| Formula | Space group | Method | Remark | Result | measured |
|---|---|---|---|---|---|
| GaSb$_3$(PO$_4$)$_6$ | R3 | r²SCAN | - | high-frequency dielectric constant ε$_∞$ 2.79; ionic dielectric constant 3.67; real part of the refractive index 1.67; optical anisotropy Δn 0.006; below-gap reflectance 0.063; electronic part of the polarisability (α$_{el}$) 39.2 Å³ per formula unit | - |
| magnesium sulfate (MgSO$_4$) | Pnma | r²SCAN | - | high-frequency dielectric constant ε$_∞$ 2.47; ionic dielectric constant 5.54; real part of the refractive index 1.57; optical anisotropy Δn 0.005; below-gap reflectance 0.050; electronic part of the polarisability (α$_{el}$) 5.36 Å³ per formula unit | MgSO4 (orthorhombic, Cmcm): refractive index = 1.56 (at 589 nm, single value) |
| InAlIrO6 | P-31c | r2SCAN and HSE06 | - | high-frequency dielectric constant ε$_∞$ 6.77; ionic dielectric constant 10.8; real part of the refractive index 2.60; optical anisotropy Δn 0.256; below-gap reflectance 0.198; electronic part of the polarisability (α$_{el}$) 15.4 Å³ per formula unit | - |
| MnSb2F8 | C2/m | r2SCAN+U+rVV10 and HSE06 | - | high-frequency dielectric constant ε$_∞$ 2.70; ionic dielectric constant 9.99; real part of the refractive index 1.64; optical anisotropy Δn 0.085; below-gap reflectance 0.059; electronic part of the polarisability (α$_{el}$) 13.9 Å³ per formula unit | - |
| Ca$_3$MnN$_3$ | P6$_3$/m | HSE | - | high-frequency dielectric constant ε$_∞$ 5.98; real part of the refractive index 2.45; optical anisotropy Δn 0.272; below-gap reflectance 0.176; electronic part of the polarisability (α$_{el}$) 16.6 Å³ per formula unit | - |
| MnInTaO6 | P42nm | r2SCAN+U and HSE06 | - | high-frequency dielectric constant ε$_∞$ 5.54; ionic dielectric constant 15.7; real part of the refractive index 2.35; optical anisotropy Δn 0.107; below-gap reflectance 0.163; electronic part of the polarisability (α$_{el}$) 14.5 Å³ per formula unit | - |
| rubidium zirconium phosphate (RbZr$_2$(PO$_4$)$_3$) | R-3c | HSE | - | high-frequency dielectric constant ε$_∞$ 2.77; real part of the refractive index 1.66; optical anisotropy Δn 0.029; below-gap reflectance 0.062; electronic part of the polarisability (α$_{el}$) 23.7 Å³ per formula unit | - |
| CdBeSe$_2$ | Pmc2$_1$ | r²SCAN | - | high-frequency dielectric constant ε$_∞$ 6.08; ionic dielectric constant 3.21; real part of the refractive index 2.47; optical anisotropy Δn 0.082; below-gap reflectance 0.179; electronic part of the polarisability (α$_{el}$) 13.4 Å³ per formula unit | - |
| K(NH$_3$)$_2$NH$_2$ | C222$_1$ | HSE | - | high-frequency dielectric constant ε$_∞$ 2.41; real part of the refractive index 1.55; optical anisotropy Δn 0.107; below-gap reflectance 0.047; electronic part of the polarisability (α$_{el}$) 8.14 Å³ per formula unit | - |
| BeZnSi$_2$P$_4$ | I-4 | HSE | - | high-frequency dielectric constant ε$_∞$ 8.65; real part of the refractive index 2.94; optical anisotropy Δn 0.024; below-gap reflectance 0.243; electronic part of the polarisability (α$_{el}$) 24.4 Å³ per formula unit | - |
| Cs3SbS4 | Pnma | r2SCAN and r2SCAN+rVV10 | - | high-frequency dielectric constant ε$_∞$ 3.57; ionic dielectric constant 3.66; real part of the refractive index 1.89; optical anisotropy Δn 0.016; below-gap reflectance 0.095; electronic part of the polarisability (α$_{el}$) 31.5 Å³ per formula unit | - |
| B1 silver bromide | - | HSE | - | high-frequency dielectric constant ε$_∞$ 4.87; real part of the refractive index 2.21; optical anisotropy Δn 0.000; below-gap reflectance 0.142; electronic part of the polarisability (α$_{el}$) 6.51 Å³ per formula unit | electronic permittivity = 4.6 (from n squared), refractive index = 2.205 (at 781 nm) |
| CaU(PO$_4$)$_2$ | Pnma | HSE | - | high-frequency dielectric constant ε$_∞$ 3.18; real part of the refractive index 1.78; optical anisotropy Δn 0.106; below-gap reflectance 0.079; electronic part of the polarisability (α$_{el}$) 15.0 Å³ per formula unit | - |
| GdCuO3 | Pnma | r2SCAN and HSE06 | - | high-frequency dielectric constant ε$_∞$ 6.33; ionic dielectric constant 7.98; real part of the refractive index 2.52; optical anisotropy Δn 0.431; below-gap reflectance 0.186; electronic part of the polarisability (α$_{el}$) 8.87 Å³ per formula unit | - |
| chromium(III) fluoride (CrF$_3$) | P4/mbm | r2SCAN+U and HSE06 | - | high-frequency dielectric constant ε$_∞$ 2.40; ionic dielectric constant 2.80; real part of the refractive index 1.55; optical anisotropy Δn 0.002; below-gap reflectance 0.046; electronic part of the polarisability (α$_{el}$) 3.98 Å³ per formula unit | CrF3 (R-3c): refractive index = 1.582 (at 589 nm, greatest principal value) |
| AuScSnS$_3$ | Pnma | HSE | - | high-frequency dielectric constant ε$_∞$ 10.1; real part of the refractive index 3.17; optical anisotropy Δn 0.147; below-gap reflectance 0.271; electronic part of the polarisability (α$_{el}$) 24.0 Å³ per formula unit | - |
| zinc disulfate (ZnS$_2$O$_7$) | P-1 | HSE | - | high-frequency dielectric constant ε$_∞$ 2.40; real part of the refractive index 1.55; optical anisotropy Δn 0.028; below-gap reflectance 0.047; electronic part of the polarisability (α$_{el}$) 10.1 Å³ per formula unit | - |
| Ba$_3$V$_2$S$_8$ | R-3m | HSE | - | high-frequency dielectric constant ε$_∞$ 5.98; real part of the refractive index 2.44; optical anisotropy Δn 0.126; below-gap reflectance 0.176; electronic part of the polarisability (α$_{el}$) 49.9 Å³ per formula unit | - |
| CaMg$_2$Bi$_2$ | P-3m1 | HSE | - | high-frequency dielectric constant ε$_∞$ 10.9; real part of the refractive index 3.31; optical anisotropy Δn 0.076; below-gap reflectance 0.287; electronic part of the polarisability (α$_{el}$) 27.2 Å³ per formula unit | - |
| C$_6$H$_8$MnN$_8$O$_4$ | Pnnm | r2SCAN+rVV10 and HSE06 | has imaginary modes | high-frequency dielectric constant ε$_∞$ 2.44; ionic dielectric constant 1.23; real part of the refractive index 1.56; optical anisotropy Δn 0.215; below-gap reflectance 0.048; electronic part of the polarisability (α$_{el}$) 21.9 Å³ per formula unit | - |
| molybdite (molybdenum trioxide) | - | r2SCAN and r2SCAN+rVV10 | - | high-frequency dielectric constant ε$_∞$ 5.06; ionic dielectric constant 10.5; real part of the refractive index 2.25; optical anisotropy Δn 0.368; below-gap reflectance 0.148; electronic part of the polarisability (α$_{el}$) 6.79 Å³ per formula unit | electronic permittivity = 5.7, refractive index = 2.3 |
| CoFeO(BO$_3$) warwickite | Pnma | HSE | - | high-frequency dielectric constant ε$_∞$ 4.20; real part of the refractive index 2.05; optical anisotropy Δn 0.041; below-gap reflectance 0.118; electronic part of the polarisability (α$_{el}$) 8.41 Å³ per formula unit | - |
| CuCd$_2$(PO$_4$)$_2$ | P-1 | HSE | - | high-frequency dielectric constant ε$_∞$ 2.99; real part of the refractive index 1.73; optical anisotropy Δn 0.097; below-gap reflectance 0.072; electronic part of the polarisability (α$_{el}$) 15.7 Å³ per formula unit | - |
| Ca$_6$Sn$_2$NF | Fm-3m | r²SCAN | - | high-frequency dielectric constant ε$_∞$ 14.4; ionic dielectric constant 14.1; real part of the refractive index 3.80; optical anisotropy Δn 0.000; below-gap reflectance 0.340; electronic part of the polarisability (α$_{el}$) 45.6 Å³ per formula unit | - |
| LiYMo2O8 | P-1 | r²SCAN | - | high-frequency dielectric constant ε$_∞$ 3.70; ionic dielectric constant 8.30; real part of the refractive index 1.92; optical anisotropy Δn 0.108; below-gap reflectance 0.100; electronic part of the polarisability (α$_{el}$) 17.6 Å³ per formula unit | - |
| Ag$_2$GaBO$_4$ | I-4 | HSE | - | high-frequency dielectric constant ε$_∞$ 4.05; real part of the refractive index 2.01; optical anisotropy Δn 0.024; below-gap reflectance 0.113; electronic part of the polarisability (α$_{el}$) 10.8 Å³ per formula unit | - |
| K$_5$AuP$_2$ | P6$_3$/mmc | r2SCAN and r2SCAN+rVV10 | has imaginary modes | high-frequency dielectric constant ε$_∞$ 5.24; ionic dielectric constant 6.23; real part of the refractive index 2.29; optical anisotropy Δn 0.548; below-gap reflectance 0.154; electronic part of the polarisability (α$_{el}$) 35.4 Å³ per formula unit | - |
| Ca$_5$MgS$_6$ | C2/m | HSE | - | high-frequency dielectric constant ε$_∞$ 4.55; real part of the refractive index 2.13; optical anisotropy Δn 0.001; below-gap reflectance 0.131; electronic part of the polarisability (α$_{el}$) 34.5 Å³ per formula unit | - |
| BaSrTi$_2$N$_4$ | P4mm | r²SCAN | - | high-frequency dielectric constant ε$_∞$ 7.47; ionic dielectric constant 21.0; real part of the refractive index 2.73; optical anisotropy Δn 0.216; below-gap reflectance 0.216; electronic part of the polarisability (α$_{el}$) 19.9 Å³ per formula unit | - |
| Ca$_2$CuZn$_2$P$_3$ | P6$_3$/mmc | r²SCAN | - | high-frequency dielectric constant ε$_∞$ 10.3; ionic dielectric constant 7.36; real part of the refractive index 3.21; optical anisotropy Δn 0.189; below-gap reflectance 0.275; electronic part of the polarisability (α$_{el}$) 27.0 Å³ per formula unit | - |
| SrMnOSe | P2$_1$/m | r2SCAN and HSE06 | - | high-frequency dielectric constant ε$_∞$ 4.29; ionic dielectric constant 4.22; real part of the refractive index 2.07; optical anisotropy Δn 0.173; below-gap reflectance 0.122; electronic part of the polarisability (α$_{el}$) 11.1 Å³ per formula unit | - |
| Sr$_2$ZnSnO$_5$ | Cmc2$_1$ | r²SCAN | - | high-frequency dielectric constant ε$_∞$ 3.87; ionic dielectric constant 10.6; real part of the refractive index 1.97; optical anisotropy Δn 0.104; below-gap reflectance 0.106; electronic part of the polarisability (α$_{el}$) 14.4 Å³ per formula unit | - |